Simulation summary

Formula, Symmetry, Method, Lattice thermal conductivity along the most conductive direction at room temperature from the Boltzmann transport equation with HSE06 [W/(m·K)]
ErZn3P3, #194, HSE06, 4.90